First-principles data

| compound | case | method | remark | result |
|---|---|---|---|---|
| Ge(111) with a monolayer of F (one on each outermost Ge atom) | etch step (*Ge)2GeF2 + HF(g) → (*Ge)GeF3 + *GeH (HF breaking the Ge-Ge back bond; once the site has reacted with 1 F2), computational cell spanning 1.25 nm² in the surface plane | r2SCAN+rVV10 | not checked against measurements; an adsorbed atom starts beneath the surface; other bonds change too | ΔE (separated reactants → product) 0.03 eV |
| the reaction Mo((CH3)3CN)2(CH3NCH2)(N(CH3)2)* → Mo((CH3)3CN)2(N(CH3)2)* + CH3NCH2* on Mo(111) | - | optB88-vdW//rev-vdW-DF2 | this method puts whole depositions too far uphill | energy change of the surface reaction, each species adsorbed on its own -1.33 eV |
| bare (0001) face of ruthenium | reaction HfCp(NMe2)3 → C11H22HfN3* + H* (by C-H scission; HfCp(NMe2)3 = (cyclopentadienyl)tris(dimethylamido)hafnium) at a full inhibitor layer of methanethiol (bound by MeSH → CH3S* + ½ H2; 6.3 per nm²), cell footprint 1.57 nm² | r2SCAN+rVV10 | not checked against measurements; a product has no bond to the surface, and might desorb; the inhibitors move aside, over an unknown barrier | reaction energy before product desorption, relative to the separated reactants 0.71 eV |
| amorphous SiO₂ with 4.1 × 10¹⁴ F atoms/cm² | reaction HfCp(NMe2)3 → Hf(C5H5)(NMe2)2* + NMe2* (opening one of the surface's Si-O bonds; HfCp(NMe2)3 = (cyclopentadienyl)tris(dimethylamido)hafnium), cell footprint 1.45 nm² | rev-vdW-DF2//r2SCAN+rVV10 | not checked against measurements; one patch of a glass that a learned potential made; the slab has a lower form | reaction energy before product desorption, relative to the separated reactants -1.44 eV |
| CH₂C(CH)O* dissociation into CH₂CO* and CH* on Ir(111) | - | rev-vdW-DF2 | not checked against measurements | energy change of the surface reaction, each species adsorbed on its own -0.79 eV |
| bare (110) face of tungsten | reaction Et2S → C4H9S* + H* (by C-H scission; Et2S = diethyl sulfide), cell footprint 1.13 nm² | r2SCAN+rVV10 | not checked against measurements | reaction energy with the products still adsorbed and the surface annealed, referenced to the separated reactants -3.24 eV |
| hydroxylated anatase TiO₂(001) surface with a terminal OH density of 4.7 nm⁻² | reaction O-H* + (O)2Ti(OiPr)2* → (O)3Ti(OiPr)* + iPrOH (later ligand exchange; following O-H* + Ti(OiPr)4 → O-Ti(OiPr)3* + iPrOH and then O-H* + O-Ti(OiPr)3* → (O)2Ti(OiPr)2* + iPrOH; the grafted Ti is bonded to two O of the surface), cell cross-section 1.28 nm² parallel to the surface | HSE06-D3(BJ)//r2SCAN+rVV10 | not checked against measurements; may be largely strain | reaction energy ΔE_r to the isolated products 1.17 eV; E_rxn, adsorbed final state, no desorption 0.42 eV; energy cost of desorbing the gaseous product from the surface 0.75 eV |
| the reaction Ti(N(CH3)2)2(NH2)(Cp)* → Ti(N(CH3)2)2Cp(NH)* + H* on N/Ti-terminated TiN(100) | - | optB88-vdW//rev-vdW-DF2 | this method puts whole depositions too far uphill | energy change of the surface reaction, each species adsorbed on its own 0.33 eV |
| Si(100)-(2×1) passivated with one H per dimer atom (two per dimer) | etch step (*Ge)(*Si)(*SiH)SiH + F2(g) → (*Ge)(*SiH)SiHF + *SiF (F2 breaking the Si-Si back bond; Ge in place of one of the site's Si neighbours), simulation cell with a 1.18 nm² cross-section parallel to the surface | HSE06-D3(BJ)//r2SCAN+rVV10 | not checked against measurements | ΔE_rxn (separated reactants → product) -6.73 eV |
| the reaction SiI3N(C(CH3)(NCH(CH3)2))(CH(CH3)2)* → iPr-amd* + SiI3* on Si-terminated NiSi2(111) | iPr-amd: N,N'-diisopropylacetamidinate | rev-vdW-DF2 | not checked against measurements; a lower, chelated state may have been missed | energy change of the surface reaction, each species adsorbed on its own -1.79 eV |
| Si₃₆O₇₅H₆ model of amorphous SiO₂ with a 1:6 OH-to-Si ratio | reaction Si-O + HCl → Si-Cl + H-O of one molecule with one Si-O bond, on average for 3 bonds taken as representative | r2SCAN+rVV10 | this method missed its lab check on reaction energies; the glass is a bond-switching model; at some sites the attacked bond doesn't fully break; at some sites it includes a lasting rearrangement of the glass | E(product) − E(empty glass) − E(free molecule) 0.68 eV |
| the reaction CCCCC* → CCCC* + C* on Ru/Si-terminated CsCl-type RuSi(110) | - | optB88-vdW//rev-vdW-DF2 | not checked against measurements; the surface itself rearranges | energy change of the surface reaction, each species adsorbed on its own 0.18 eV |
| the reaction CH3N(CH3)CHC(CH2)O* → CH3N(CH2)CHC(CH2)O* + H* on Ni-terminated δ-Ni2Si(100) (axes b < a < c) | - | rev-vdW-DF2 | not checked against measurements | energy change of the surface reaction, each species adsorbed on its own 0.37 eV |
| loss of one H atom from adsorbed CH₃N(CH₂)CHC(CH₂)O to the Cu(111) surface, leaving CH₂N(CH₂)CHC(CH₂)O* and H* | - | rev-vdW-DF2 | not checked against measurements | energy change of the surface reaction, each species adsorbed on its own 0.58 eV |
| a-Al₂O₃ (7.2 OH/nm²) | reaction [C2H5O]* + Mo(cht)(CO)3 → [C2H5O]Mo(cht)(CO)2* + CO (Mo(cht)(CO)3 = tricarbonyl(cycloheptatriene)molybdenum) at a full inhibitor layer of ethanol (bound by EtOH + OH* → C2H5O* + H2O; 5.4 per nm²), cell footprint 1.11 nm² | r2SCAN+rVV10 | not checked against measurements; one patch of a glass that a learned potential made; the slab has a lower form | reaction energy before product desorption, relative to the separated reactants 1.24 eV |
| loss of one O atom from adsorbed HCO to the surface, forming CH* and O*, on Si-terminated WSi₂(112) in the tetragonal phase | - | RPBE//rev-vdW-DF2 | not checked against measurements; the surface itself rearranges | energy change of the surface reaction, each species adsorbed on its own -1.30 eV |